At the r²SCAN+rVV10 level, AgAlCl4 [I-4] shows a magnetic moment of 0.00 Bohr magnetons per atom. According to DFT-r2SCAN, hexagonal Na₇Li [P-6m2, hexagonal] has a magnetic moment of 0.00 Bohr magnetons per atom. According to DFT-HSE06, rhombohedral Ca₂NF [R-3m, rhombohedral] has a theoretical band gap of 3.10 eV. According to HSEsol, RbHgAuI6 [I-4m2] has a formation energy of -0.47 eV per atom. According to r²SCAN+U, tetragonal MnRhO₄ [P-42₁m, tetragonal] has an atomic volume of 9.8 Å^3/atom. According to r²SCAN+rVV10, BePdF6 [P-1] has an atomic volume of 12.5 Å^3/atom. At the DFT-r2SCAN level, tetragonal EuPt₂Al₂ [P4/nmm, tetragonal] (remark: the magnetic order is undecided) shows a magnetic moment of 0.00 Bohr magnetons per atom. At the r²SCAN+rVV10 level, Ag2ZrCl6 [P-31c] shows a formation energy of -1.50 eV per atom. At the DFT-PBE level, orthorhombic ZrCoP [Pnma, orthorhombic] shows a shear elastic modulus of 117 GPa and an elastic modulus (E) of 294 GPa. At the r²SCAN+rVV10 level, orthorhombic Tl₄HgTeSe₂ [Ibam, orthorhombic] shows an atomic volume of 30.1 Å^3/atom. According to DFT-r2SCAN, tetragonal Cs₂MgH₄ [I4/mmm, tetragonal] has a formation energy of -0.32 eV per atom. At the DFT-PBE level, orthorhombic TaMo₂N₃ [Pmn2₁, orthorhombic] shows a density of 11.02 g/cm³, an energy relative to competing phases of 21 meV per atom, a cohesive energy (E_coh) of 6.73 eV per atom and a DOS at the Fermi level of 0.27 per eV per atom. According to r²SCAN+rVV10, hexagonal Gd₂Re₂I [P6₃/mmc, hexagonal] (remark: the magnetic order is undecided) has a magnetic moment of 2.90 Bohr magnetons per atom. According to DFT-PBE, Gd4Cu5Zn3 [Pm] has a magnetic moment of 0.00 Bohr magnetons per atom. According to DFT-r2SCAN, cubic Eu₃SbN [Pm-3m, cubic] has a formation energy of -1.23 eV per atom. According to DFT-PBE, La2Fe2I [P63/mmc] has a formation energy of -0.49 eV per atom.